{"compound": "Ba2Pd12Sn7", "space_group": "P-3, #147", "method": "r2SCAN", "mean Bader basin volume V_Bader of Ba [Å3]": 24.9, "mean Bader basin volume V_Bader of Pd [Å3]": 20.3, "mean Bader basin volume V_Bader of Sn [Å3]": 19.4}
{"compound": "BaAg2GeS4", "space_group": "I-42m", "method": "r2SCAN", "mean Bader basin volume V_Bader of Ag [Å3]": 22.1, "mean Bader basin volume V_Bader of Ba [Å3]": 26.4, "mean Bader basin volume V_Bader of Ge [Å3]": 12.5, "mean Bader basin volume V_Bader of S [Å3]": 26.6}
{"compound": "La6Ir2Pt", "space_group": "P-31m, #162", "method": "r2SCAN", "mean Bader basin volume V_Bader of La [Å3]": 31.8, "mean Bader basin volume V_Bader of Ir [Å3]": 36.6, "mean Bader basin volume V_Bader of Pt [Å3]": 40.9}
{"compound": "MoCoNi4", "space_group": "C2/m, #12", "method": "r2SCAN", "mean Bader basin volume V_Bader of Mo [Å3]": 12.9, "mean Bader basin volume V_Bader of Co [Å3]": 10.7, "mean Bader basin volume V_Bader of Ni [Å3]": 11.0}
{"compound": "Mn2InO5", "space_group": "Pbam, #55", "method": "r²SCAN+U", "mean Bader basin volume V_Bader of Mn [Å3]": 7.5, "mean Bader basin volume V_Bader of In [Å3]": 11.9, "mean Bader basin volume V_Bader of O [Å3]": 11.8}
{"compound": "Sr2PdGaN", "space_group": "P2_1/m, #11", "method": "r2SCAN", "mean Bader basin volume V_Bader of Sr [Å3]": 20.0, "mean Bader basin volume V_Bader of Pd [Å3]": 35.9, "mean Bader basin volume V_Bader of Ga [Å3]": 19.5, "mean Bader basin volume V_Bader of N [Å3]": 19.4}
{"compound": "V2(SO4)3", "space_group": "C2/c, #15", "method": "r²SCAN+U", "mean Bader basin volume V_Bader of V [Å3]": 8.2, "mean Bader basin volume V_Bader of S [Å3]": 3.5, "mean Bader basin volume V_Bader of O [Å3]": 14.3}
{"compound": "ScCm2NbO7", "space_group": "Imma, #74", "method": "r2SCAN", "mean Bader basin volume V_Bader of Sc [Å3]": 8.5, "Bader basin volume averaged over Cm sites [Å3]": 16.9, "mean Bader basin volume V_Bader of Nb [Å3]": 8.9, "mean Bader basin volume V_Bader of O [Å3]": 13.5}
{"compound": "CaAg10Al2", "space_group": "Fmmm, #69", "method": "r2SCAN", "mean Bader basin volume V_Bader of Ca [Å3]": 14.7, "mean Bader basin volume V_Bader of Ag [Å3]": 20.1, "mean Bader basin volume V_Bader of Al [Å3]": 11.8}
{"compound": "Zr3FeZn2", "space_group": "P4/mmm, #123", "method": "r2SCAN", "mean Bader basin volume V_Bader of Zr [Å3]": 16.0, "mean Bader basin volume V_Bader of Fe [Å3]": 19.1, "mean Bader basin volume V_Bader of Zn [Å3]": 19.9}
{"compound": "Sr6AgN", "space_group": "C2/m, #12", "method": "r²SCAN+rVV10", "mean Bader basin volume V_Bader of Sr [Å3]": 38.4, "mean Bader basin volume V_Bader of Ag [Å3]": 61.0, "mean Bader basin volume V_Bader of N [Å3]": 23.3}
{"compound": "miguelromeroite (Mn5(HAsO4)2(AsO4)2·4H2O)", "method": "r²SCAN+U", "mean Bader basin volume V_Bader of Mn [Å3]": 10.5, "mean Bader basin volume V_Bader of H [Å3]": 1.6, "mean Bader basin volume V_Bader of As [Å3]": 7.9, "mean Bader basin volume V_Bader of O [Å3]": 15.5}
{"compound": "Sr3Ir2In2", "space_group": "Pbcm, #57", "method": "r2SCAN", "mean Bader basin volume V_Bader of Sr [Å3]": 20.8, "mean Bader basin volume V_Bader of Ir [Å3]": 33.4, "mean Bader basin volume V_Bader of In [Å3]": 31.0}
{"compound": "Y10Si6B", "space_group": "P-31m, #162", "method": "r2SCAN", "mean Bader basin volume V_Bader of Y [Å3]": 17.2, "mean Bader basin volume V_Bader of Si [Å3]": 34.8, "mean Bader basin volume V_Bader of B [Å3]": 23.9}
{"compound": "ScZr5Al3", "space_group": "P6_3/mcm, #193", "method": "r2SCAN", "mean Bader basin volume V_Bader of Sc [Å3]": 13.5, "mean Bader basin volume V_Bader of Zr [Å3]": 19.4, "mean Bader basin volume V_Bader of Al [Å3]": 25.1}
{"compound": "TaO2", "space_group": "P2_1/c, #14", "method": "r2SCAN", "mean Bader basin volume V_Bader of Ta [Å3]": 10.3, "mean Bader basin volume V_Bader of O [Å3]": 12.3}
{"compound": "Pa2ZnSi3", "space_group": "P-6m2, #187", "method": "r2SCAN", "mean Bader basin volume V_Bader of Pa [Å3]": 21.5, "mean Bader basin volume V_Bader of Zn [Å3]": 16.1, "mean Bader basin volume V_Bader of Si [Å3]": 18.1}
{"compound": "RbAcPd6O8", "space_group": "Pm-3, #200", "method": "r2SCAN", "mean Bader basin volume V_Bader of Rb [Å3]": 16.8, "mean Bader basin volume V_Bader of Ac [Å3]": 17.7, "mean Bader basin volume V_Bader of Pd [Å3]": 15.4, "mean Bader basin volume V_Bader of O [Å3]": 10.4}
{"compound": "TlCrHfSe4", "space_group": "P2/m", "method": "r²SCAN+rVV10", "mean Bader basin volume V_Bader of Tl [Å3]": 32.3, "mean Bader basin volume V_Bader of Cr [Å3]": 10.8, "mean Bader basin volume V_Bader of Hf [Å3]": 13.0, "mean Bader basin volume V_Bader of Se [Å3]": 31.4}
{"compound": "Ba3CaU2S9", "space_group": "P-3m1, #164", "method": "r²SCAN+rVV10", "mean Bader basin volume V_Bader of Ba [Å3]": 30.1, "mean Bader basin volume V_Bader of Ca [Å3]": 11.8, "mean Bader basin volume V_Bader of U [Å3]": 17.5, "mean Bader basin volume V_Bader of S [Å3]": 31.4}
{"compound": "MnZr6Cl15", "space_group": "Im-3m, #229", "method": "r²SCAN+rVV10", "mean Bader basin volume V_Bader of Mn [Å3]": 20.0, "mean Bader basin volume V_Bader of Zr [Å3]": 13.2, "mean Bader basin volume V_Bader of Cl [Å3]": 28.6}
{"compound": "C8F8", "space_group": "I4_1/a, #88", "method": "r²SCAN+rVV10", "mean Bader basin volume V_Bader of C [Å3]": 7.5, "mean Bader basin volume V_Bader of F [Å3]": 15.1}
{"compound": "CaZnF4", "space_group": "P21/c", "method": "r2SCAN", "mean Bader basin volume V_Bader of Ca [Å3]": 11.5, "mean Bader basin volume V_Bader of Zn [Å3]": 8.9, "mean Bader basin volume V_Bader of F [Å3]": 13.5}
{"compound": "Fe2CoPt", "space_group": "P4/mmm, #123", "method": "r2SCAN", "mean Bader basin volume V_Bader of Fe [Å3]": 10.5, "mean Bader basin volume V_Bader of Co [Å3]": 12.0, "mean Bader basin volume V_Bader of Pt [Å3]": 17.8}
{"compound": "KAgPuBr5", "space_group": "C2/c, #15", "method": "r²SCAN+U", "mean Bader basin volume V_Bader of K [Å3]": 24.2, "mean Bader basin volume V_Bader of Ag [Å3]": 25.0, "mean Bader basin volume V_Bader of Pu [Å3]": 21.8, "mean Bader basin volume V_Bader of Br [Å3]": 42.3}
{"compound": "K3Mg2MnF9", "space_group": "P-3m1, #164", "method": "r²SCAN+U", "mean Bader basin volume V_Bader of K [Å3]": 17.6, "mean Bader basin volume V_Bader of Mg [Å3]": 4.4, "mean Bader basin volume V_Bader of Mn [Å3]": 9.5, "mean Bader basin volume V_Bader of F [Å3]": 14.2}
{"compound": "LaAu2F8", "space_group": "I422, #97", "method": "r2SCAN", "mean Bader basin volume V_Bader of La [Å3]": 17.9, "mean Bader basin volume V_Bader of Au [Å3]": 18.4, "mean Bader basin volume V_Bader of F [Å3]": 14.9}
{"compound": "Mg2Au3Zn4", "space_group": "C2/m, #12", "method": "r2SCAN", "mean Bader basin volume V_Bader of Mg [Å3]": 5.6, "mean Bader basin volume V_Bader of Au [Å3]": 23.9, "mean Bader basin volume V_Bader of Zn [Å3]": 15.0}
{"compound": "SnVO4", "space_group": "Cmmm, #65", "method": "r²SCAN+U", "mean Bader basin volume V_Bader of Sn [Å3]": 9.7, "mean Bader basin volume V_Bader of V [Å3]": 7.0, "mean Bader basin volume V_Bader of O [Å3]": 12.2}
{"compound": "Y2BiTeO8", "space_group": "Cmmm, #65", "method": "r2SCAN", "mean Bader basin volume V_Bader of Y [Å3]": 12.4, "mean Bader basin volume V_Bader of Bi [Å3]": 16.6, "mean Bader basin volume V_Bader of Te [Å3]": 8.7, "mean Bader basin volume V_Bader of O [Å3]": 14.9}
{"compound": "BaMg9Ag2", "space_group": "I4_1/amd, #141", "method": "r2SCAN", "mean Bader basin volume V_Bader of Ba [Å3]": 31.9, "mean Bader basin volume V_Bader of Mg [Å3]": 15.5, "mean Bader basin volume V_Bader of Ag [Å3]": 58.4}
{"compound": "Ta2Se3", "space_group": "P2_1/m, #11", "method": "r2SCAN", "mean Bader basin volume V_Bader of Ta [Å3]": 14.6, "mean Bader basin volume V_Bader of Se [Å3]": 24.2}